formula	symmetry	case	functional	remark	result
HfCp(NMe2)3 adsorbed on bare TiN(100)	-	coverage 0.86 per nm², intact	rev-vdW-DF2	the same calculation in r2SCAN+rVV10 missed its lab check	adsorption energy (negative if bound) -1.65 eV
BBB* dissociation to B2* + B* over the Ru/Si-terminated CsCl-type RuSi(110) slab	-	-	rev-vdW-DF2	not checked against measurements; the surface itself rearranges	reaction energy (each species adsorbed separately) 0.53 eV
CdTe	F-43m	in tension along [110], other stresses relaxed	r2SCAN	-	distance between the Cd-Te neighbours that the load stretches most (at 12.5% tensile strain) 2.934 Å; distance between the Cd-Te neighbours that the load stretches most (at 15% tensile strain) 2.959 Å; distance between the Cd-Te neighbours that the load stretches most (at 17.5% tensile strain) 2.985 Å; distance between the Cd-Te neighbours that the load stretches most (at 20% tensile strain) 3.011 Å; distance between the Cd-Te neighbours that the load stretches most (at 22.5% tensile strain) 3.035 Å; distance between the Cd-Te neighbours that the load stretches most (at 23.8% tensile strain) 3.047 Å
Ru(dmbd)(CO)3 adsorbed on Ru(0001) precovered with 3.8 NH per nm²	-	1.59 nm² cell, dmbd: 2,3-dimethylbutadiene	r2SCAN+rVV10//rev-vdW-DF2	the same calculation in rev-vdW-DF2 missed its lab check on clean surfaces	adsorption energy (negative if bound) -3.72 eV
H-passivated GaN(0001) (2×2) surface with N adatoms	-	reaction AlCH3(g) → AlCH3* (adsorption of a growth species), 1.05 nm² cell	HSE06-D3(BJ)//r2SCAN+rVV10	not checked against measurements; a bond of the slab itself opens; includes a rearrangement of the surface	adsorption energy (negative if bound) -3.44 eV
otherwise H-covered Si(110)	-	band of the scissor of SiH2 bonded to Ge and Si (one mode per cell) at the reacting site after the step Si2H6(g) → Si2H5* + H* (at two bonded surface atoms (bare Ge and bare Ge)), 1.3 nm² cell	rev-vdW-DF2	not checked against measurements; the product may have lower forms	infrared intensity (per cell, field normal to the surface) 7.0 km/mol
O-deficient orthorhombic Pca2_1 Hf0.5Zr0.5O2 with uncompensated vacancies on 1.56% of the O sites	-	(111) film at -2% biaxial strain, one quasi-random Hf16Zr16O63 cell	r2SCAN+rVV10	-	mean Bader charge of Hf 2.72 e; mean Bader charge of Zr 2.61 e; mean Bader charge of O -1.36 e
m-hafnium dioxide	-	Ti-on-Hf substitution	DD-RSH-CAM	this method missed its lab check on levels	zero phonon line (hole capture at charge -1) 4.13 eV; relaxation energy (hole capture at charge -1) 1.13 eV; mean phonon energy (hole capture at charge -1) 76 meV; lower bound on the Huang Rhys factor (hole capture at charge -1) 14.9; classical barrier to nonradiative capture (hole capture at charge -1) 1.97 eV; emission peak if radiative (hole capture at charge -1) 2.99 eV
adsorbed C atom on CO-precovered Rh(111), CO precoverage 4.0 × 10¹⁴ cm⁻²	-	1.01 nm² cell	RPBE//rev-vdW-DF2	the same calculation in rev-vdW-DF2 missed its lab check on clean surfaces	formation energy (against CH4(g) and H2(g)) 1.97 eV; change in adsorption energy from the clean surface (positive if weaker) 0.21 eV
amorphous Ga2O3	-	Ga atom (bonded to 4 O; 3.07 Å from the defect) at an O vacancy (charge 0; the missing O was bonded to 3 Ga; nearest metals Ga at 1.7 Å, Ga at 1.9 Å, Ga at 3.1 Å, Ga at 3.2 Å and Ga at 3.7 Å)	HSE06 on r2SCAN geometries	such values missed their lab check; a learned potential made the glass; includes a lasting rearrangement of the glass	quadrupole coupling C_Q of ⁷¹Ga -23.0 MHz
α-cristobalite SiO2(101) with 4.9 Q³ silanols/nm²	-	O atom (in Cl2HHfO2; bonded to O and Hf; accepting an H bond from O) of the adsorbed product of the step O-HfCl3* + H2O2 → O-HfCl2(OOH)* + HCl (earlier: HfCl4 binds at O-H and loses Cl as HCl), coverage 0.61 per nm²	r2SCAN on r2SCAN+rVV10 geometries	the product may have lower forms; less sure, as electrons probably drifted into a level that the hole pulls down	Bader charge of O (with the core hole, counting its charge) -0.26 e; adsorbate's gain of Bader electrons with the core hole (which overstates the charge transfer) 0.18
amorphous Si3N4 with F and NH surface densities of 4.3 and 4.3 nm⁻², respectively	-	reaction Ru(tmm)(CO)3 → Ru(tmm)(CO)2* + CO (Ru(tmm)(CO)3 = tricarbonyl(trimethylenemethane)ruthenium), 1.16 nm² cell	rev-vdW-DF2//r2SCAN+rVV10	not checked against measurements; its edge-sharing tetrahedra may be unusually reactive; one patch of a glass that a learned potential made; the slab has a lower form	reaction energy (from the separated reactants to the adsorbed products) 0.81 eV; reaction energy (from the separated reactants to the separated products) 0.98 eV; desorption energy of the gaseous product 0.17 eV
reaction NH3* + Cl* → NH2* + HCl* on Mo/Si-terminated tetragonal MoSi2(110)	-	-	rev-vdW-DF2	this method missed its lab check	activation barrier from the separately adsorbed reactants 1.53 eV
gas-phase ion-pair formation e⁻ + HfEtCl → HfCl⁺ + C2H5⁻ + e⁻	-	-	r2SCAN-D4//ωB97X-D3(BJ)	not checked against measurements; the spin-orbit correction may lower a closed shell slightly too much	thermochemical threshold energy at 0 K 10.16 eV
ZrO2 (polar orthorhombic Pca2₁) doped with Gd on 6.25% of the cation sublattice and charge-balanced by vacancies on 1.56% of O sites	-	(001) film at -2% biaxial strain, one quasi-random Zr30Gd2O63 cell, lowest unconstrained path found for polarization reversal in 32 formula units	PBEsol	not checked against measurements	switching barrier 19.5 meV per formula unit
[Pt(OH)4]²⁻(aq)	-	square planar, singlet	B3LYP-D4/C-PCM with no outer waters	-	O-H bond length of the most positive H 0.968 Å; zero-point energy 131.6 kJ/mol; harmonic wavenumber of the symmetric stretch of the bonds to Pt 516 cm-1; coordination number of Pt 4